First-principles data

- AsP3 [#146], silicon on the arsenic site, sublattice concentration 1/18: DFT-PBEsol energy of substitution 0.44 eV